DFT results

At the r²SCAN+rVV10 level, EuOBr (P4/nmm) shows a states at the Fermi level of 0.25 per eV per atom. According to r²SCAN, BaSn2 (Fd-3m) has a states at the Fermi level of 0.53 per eV per atom. According to r²SCAN, tetragonal Au₂Pd₅Mo (I4/mmm, No. 139) has a states at the Fermi level of 0.62 per eV per atom. At the r²SCAN level, hexagonal Co₅Mo (P-62m, No. 189) shows a states at the Fermi level of 0.95 per eV per atom. According to r²SCAN, hexagonal Pt₆Ca₂Ge₃ (P-62m, No. 189) has a states at the Fermi level of 0.39 per eV per atom. At the r²SCAN level, orthorhombic AuSc₄C₂ (Cmcm, No. 63) shows a states at the Fermi level of 0.50 per eV per atom. According to r²SCAN, monoclinic Au₃Mg₉Y (C2/m, No. 12) has a states at the Fermi level of 0.47 per eV per atom. According to r²SCAN, rhombohedral Mo₆TlSe₈ (R-3, No. 148) has a states at the Fermi level of 0.59 per eV per atom. According to r²SCAN, hexagonal FeVB₄ (P6/mmm, No. 191) has a states at the Fermi level of 0.15 per eV per atom. At the r²SCAN level, orthorhombic Al₄CuPdY₂ (Amm2, No. 38) shows a states at the Fermi level of 0.26 per eV per atom. According to r²SCAN, cubic PdIrMgY (F-43m, No. 216) has a states at the Fermi level of 0.26 per eV per atom. At the r²SCAN level, NbPdZn2 (P4/mmm) shows a states at the Fermi level of 0.39 per eV per atom. According to r²SCAN, orthorhombic SnZn₅Ni₆ (Cmmm, No. 65) has a states at the Fermi level of 0.38 per eV per atom. At the r²SCAN level, orthorhombic IrMg₂La (Cmcm, No. 63) shows a states at the Fermi level of 0.70 per eV per atom. According to r²SCAN, rhombohedral AlZn₄Mg₂Ba (R-3m, No. 166) has a states at the Fermi level of 0.42 per eV per atom. According to r²SCAN, tetragonal Cu₆Mg₂As₅ (I4/mmm, No. 139) has a states at the Fermi level of 0.30 per eV per atom.